DFT results

DFT (PBE) predicts that Tl4In4ICl3Br4 (I4mm, #107) has an energy of formation of -0.81 eV/atom.

rev-vdW-DF2 gives ordered GeSe0.5Te0.5 (Pmc21, #26) an energy of formation of -0.14 eV/atom.

DFT (PBEsol) predicts that cubic CoSe2 (Pa-3) (remark: doubtful: it includes the strain energy of another functional's geometry) has an energy of formation of -0.26 eV/atom. As measured, it has a formation enthalpy of -105.5 kJ/mol (298.15 K, selected mean of calorimetric and electrochemical cell values).

DFT (PBEsol) predicts that Al4B4As5PSb2 (P1, #1) has an energy of formation of 0.04 eV/atom.

rVV10 gives Bi5SbSe3Te3 (P3m1, #156) an energy of formation of -0.26 eV/atom.

PBE+D3(BJ) gives In2GaSe3 (Cm, #8) an energy of formation of -0.49 eV/atom.

r2SCAN+D3(BJ) gives ordered Mg0.2Zn0.8O (R3m, #160) (remark: doubtful: it includes the strain energy of another functional's geometry) an energy of formation of -1.90 eV/atom.

DFT-LDA gives Janus PtSSe (P3m1) (remark: doubtful: it includes the strain energy of another functional's geometry) an energy of formation of -0.47 eV/atom.

r2SCAN+rVV10 gives gallium(II) sulfide (R-3m, #166) (remark: doubtful: it includes the strain energy of another functional's geometry) an energy of formation of -0.81 eV/atom. Experimentally, GaS (P63/mmc) has a formation enthalpy of -1.006 eV/atom (298 K).

r2SCAN meta-GGA predicts that ZrPtSi2 (Pmc21, #26) (remark: doubtful: it includes the strain energy of another functional's geometry) has an energy of formation of -0.59 eV/atom.

DFT-LDA gives ordered ZnSe0.5Te0.5 (P3m1, #156) an energy of formation of -0.49 eV/atom.

DFT (PBEsol) predicts that Fe2P-type palladium silicide has an energy of formation of -0.76 eV/atom. In the lab, it shows a formation enthalpy of -240 kJ/mol (298 K).

DFT (PBE) gives a 2D sheet of Sn2PtS3Se3 (Cm, #8) (1 monolayer) (remark: doubtful: it includes the strain energy of another functional's geometry) an energy of formation of -0.34 eV/atom.

MACE-MPA-0 (machine-learned potential) gives W2Ta2S3Se5 (P3m1) (remark: doubtful: it includes the strain energy of another functional's geometry) an energy of formation of -0.75 eV/atom.

PET-MAD-S 1.6 (machine-learned potential) predicts that Ta3Mo (Fm-3m) has an energy of formation of -0.07 eV/atom.

PET-OMat-S (machine-learned potential) gives NbSe2 (P63/mmc) (remark: doubtful: it includes the strain energy of another functional's geometry) an energy of formation of -0.82 eV/atom.

DFT-LDA predicts that vacancy-ordered double perovskite rubidium hexabromostannate (Fm-3m, #225) (remark: doubtful: it includes the strain energy of another functional's geometry) has an energy of formation of -1.47 eV/atom.

DFT (PBE) predicts that Li5Sn2 (R-3m, #166) has an energy of formation of -0.41 eV/atom. In the lab, Li5Sn2 (R-3m) shows a formation enthalpy of -282 kJ/mol (δ).

PET-MAD-S 1.6+D3(BJ) (machine-learned potential) predicts that trirutile lithium hexafluorotitanate has an energy of formation of -3.55 eV/atom.

r2SCAN+rVV10 gives TiTa2Al9 (C2/m, #12) (remark: doubtful: it includes the strain energy of another functional's geometry) an energy of formation of -0.40 eV/atom.

DFT (PBE) predicts that Fe2PtNi (Pmmm, #47) has an energy of formation of -0.16 eV/atom.

PET-OMat-S (machine-learned potential) gives ordered Sc0.5Al0.5N (Cm, #8) an energy of formation of -1.56 eV/atom.

DFT (PBE) predicts that W3S4Se2 (Cm) (remark: doubtful: it includes the strain energy of another functional's geometry) has an energy of formation of -0.72 eV/atom.

r2SCAN meta-GGA gives Al2InGa2P3As2 (Cm, #8) (remark: doubtful: it includes the strain energy of another functional's geometry) an energy of formation of -0.53 eV/atom.